Computed values

| Compound | Space group | System | Functional | Remark | Workfunction [eV] |
|---|---|---|---|---|---|
| orthorhombic C4 N1 Zr5 (0 1 0) | Immm | 7.0 Å slab | r2SCAN meta-GGA | doubtful | 3.31 |
| tetragonal In1 Ta3 (1 1 0) | P4/mmm | 7.2 Å slab | BLYP | - | 4.00 |
| hexagonal Ba1 Ru1 Y3 (10-10) | P63/mmc | 20.2 Å slab | DFT (PBEsol) | - | 2.75 |
| Nb5Te | Cmmm | (010) surface, 6.9 Å film | TASK | - | 4.40 |
| tetragonal Pd2 Sc1 Y1 (1 1 0) | P4/mmm | 4.7 Å slab | r2SCAN meta-GGA | - | 3.15 |
| MgIrCoAl | F-43m | (110) surface, 8.4 Å film | r2SCAN meta-GGA | doubtful | 4.27 |
| tetragonal Cu1 Mo1 Pt2 (1 1 0) | P4/mmm | 3.9 Å slab | r2SCAN+SOC | - | 5.12 |
| Mo1 Nb2 Ti4 | - | thin film exposing the (001) face, approximately 12 Å in thickness, {11-20}-oriented with respect to the parent hexagonal axes | HSE06 hybrid DFT | - | 3.88 |
| orthorhombic As2 Nb3 P1 (0 1 0) | Imm2 | 15.2 Å slab | DFT (PBEsol) | - | 4.65 |
| tetragonal Sn1 V2 (1 0 0) | I4/mmm | 6.5 Å slab | r2SCAN meta-GGA | - | 3.83 |
| In1 Ru1 Zr1 | - | thin film exposing the (010) face, ~12 Å thick ({001} of the parent tetragonal lattice), outermost In replaced by Cd | r2SCAN meta-GGA | - | 3.66 |
| orthorhombic Lu1 Sn2 (0 0 1) | Cmcm | 4.3 Å slab | r2SCAN meta-GGA | - | 3.73 |
| tetragonal Bi1 Mg8 (1 0 0) | I4/mmm | 19.4 Å slab | r2SCAN meta-GGA | - | 3.50 |
| Ni1 S2 | - | thin film exposing the (100) face, thickness: approx. 9 Å | HISS | - | 5.14 |
| hexagonal C1 N1 Ta1 W1 (11-20) | P-6m2 | 7.3 Å slab | r2SCAN meta-GGA | - | 4.65 |
| orthorhombic Cr1 V1 (0 1 0) | Cmmm | 8.3 Å slab | DFT-LDA | - | 4.74 |
| trigonal In6 Mg1 Sn2 (0001) | P-3m1 | 9.9 Å slab | DFT (PBEsol) | - | 3.81 |
| Co3Pd | - | (0001) film, about 8 Å thick, with Cu for the outermost Pd | PBEsol+SOC | - | 4.99 |
| cubic P1 Pd1 Ru1 (1 1 0) | F-43m | 5.9 Å slab | SCAN+rVV10 | - | 5.00 |
| cubic Al1 Mn1 Ni1 Ru1 (1 1 0) | F-43m | 8.2 Å slab | HSE06 hybrid DFT | - | 4.42 |
| cubic Ca1 Ge1 Pt1 (0 0 1) | P213 | 6.4 Å slab | r2SCAN meta-GGA | - | 3.84 |
| YPd2Ge2 | I4/mmm | (100) surface, 4.2 Å film | HSE06 hybrid DFT | - | 4.45 |
| orthorhombic Pt5 Rh1 (1 0 0) | Cmmm | 5.8 Å slab | HSE06 hybrid DFT | - | 5.67 |
| orthorhombic La1 Pd2 Rh1 Sn3 Y2 (0 1 0) | Amm2 | 19.4 Å slab | HSE03 | - | 3.21 |